Computed values

Hf$_2$Zr$_2$S$_3$Se$_5$ [P3m1, No. 156], (0001) plane strained biaxially by +1.5% by r2SCAN+D3(BJ) (remark: without LO-TO splitting) -> top zone-centre optical mode 315 cm⁻¹
TiNbAu [P4/nmm, No. 129] by MACE-MPA-0 (machine-learned potential) (remark: without LO-TO splitting) -> top zone-centre optical mode 229 cm⁻¹
LuRhAu2 [P4/mmm], on the lattice of ScRhAu2 by DFT (PBEsol) (remark: without LO-TO splitting) -> top zone-centre optical mode 191 cm⁻¹
LaGa2Si2 [P-3m1] by DFT (PBEsol) (remark: without LO-TO splitting) -> top zone-centre optical mode 315 cm⁻¹
ZrPtGe [P2$_1$/m, No. 11] by DFT (PBEsol) (remark: without LO-TO splitting) -> top zone-centre optical mode 275 cm⁻¹
In$_2$Al$_2$P$_3$Sb [Amm2, No. 38] by PET-OMat-S (machine-learned potential) (remark: without LO-TO splitting) -> top zone-centre optical mode 400 cm⁻¹
RbAgGaF$_5$ [Pmmm, No. 47], using the RbKGaF$_5$ cell parameters by r2SCAN meta-GGA (remark: without LO-TO splitting) -> top zone-centre optical mode 516 cm⁻¹
CsRb$_2$KF$_4$ [Imm2, No. 44] by PBE0 (remark: without LO-TO splitting) -> top zone-centre optical mode 294 cm⁻¹
Pd$_2$NiIn$_4$ [R$\bar{3}$m, No. 166], using the Pd$_2$NiSn$_4$ cell parameters by DFT (PBEsol) (remark: without LO-TO splitting) -> top zone-centre optical mode 220 cm⁻¹
Ga$_3$BSb$_4$ [P$\bar{4}$m2, No. 115] by DFT (PBEsol) (remark: without LO-TO splitting) -> top zone-centre optical mode 475 cm⁻¹
La$_2$PtTe [R$\bar{3}$m, No. 166] by r2SCAN meta-GGA (remark: without LO-TO splitting) -> top zone-centre optical mode 143 cm⁻¹
FeCo$_2$AlC [P4/mmm, No. 123] by DFT (PBEsol) (remark: without LO-TO splitting) -> top zone-centre optical mode 696 cm⁻¹
Pb3SnO6 [R-3], at 1.5 GPa by DFT (PBEsol) (remark: without LO-TO splitting) -> top zone-centre optical mode 651 cm⁻¹
ZrPtIn$_5$ [P4/mmm, No. 123] by PET-MAD-S 1.6 (machine-learned potential) (remark: without LO-TO splitting) -> top zone-centre optical mode 169 cm⁻¹
Gd$_2$In [P6$_3$/mmc, No. 194] by r2SCAN meta-GGA (remark: without LO-TO splitting) -> top zone-centre optical mode 137 cm⁻¹
SrMgBr$_2$ [R$\bar{3}$m, No. 166] by DFT (PBEsol) (remark: without LO-TO splitting) -> top zone-centre optical mode 167 cm⁻¹
Be$_2$CdHgTe$_4$ [I$\bar{4}$, No. 82] by r2SCAN meta-GGA (remark: without LO-TO splitting) -> top zone-centre optical mode 446 cm⁻¹
Ca2MgAsSb [Cmc21], at 2 GPa by r2SCAN meta-GGA (remark: without LO-TO splitting) -> top zone-centre optical mode 295 cm⁻¹
Sc2PN [P4/mmm], at 4.5 GPa by HSE06 hybrid DFT (remark: without LO-TO splitting) -> top zone-centre optical mode 474 cm⁻¹
MgHg$_2$ZnTe$_4$ [Pmm2, No. 25], using the CdHg$_2$ZnTe$_4$ cell parameters by DFT (PBEsol) (remark: without LO-TO splitting) -> top zone-centre optical mode 245 cm⁻¹
Sn$_2$PbSiO$_8$ [C2/m, No. 12] by r2SCAN meta-GGA (remark: without LO-TO splitting) -> top zone-centre optical mode 782 cm⁻¹
Ta$_4$Re [R$\bar{3}$m, No. 166] by MACE-MPA-0 (machine-learned potential) (remark: without LO-TO splitting) -> top zone-centre optical mode 174 cm⁻¹
Sc$_2$AgGa$_3$ [P3m1, No. 156], using the Sc$_2$CuGa$_3$ cell parameters by r2SCAN meta-GGA (remark: without LO-TO splitting) -> top zone-centre optical mode 267 cm⁻¹
BaSrAg$_2$S$_2$Se [Cm, No. 8], at a pressure of 3 GPa by r2SCAN meta-GGA (remark: without LO-TO splitting) -> top zone-centre optical mode 273 cm⁻¹